According to r²SCAN on HSE06 geometries, a Ni atom occupying an Al lattice site (Ni_{Al}) in 2H-aluminum nitride (charge -2, spin 1/2, about Cs symmetry, nucleus: Ni with 4 N at 2.06 to 2.18 Å, part of the defect and with the most spin) (remark: not checked against measurements) has a NQCC of ⁶¹Ni of 84.6 MHz.
According to r²SCAN on HSE06 geometries, the Ni-Zn pair (Niᵢ–Zn_{Si}) in diamond cubic silicon (charge 0, spin 1, about C3v symmetry, nucleus: Ni with 1 Zn at 2.30 Å and 6 Si at 2.48 to 2.59 Å, part of the defect and with the most spin) (remark: not checked against measurements; the ground state is unsure) has a NQCC of ⁶¹Ni of 10.7 MHz.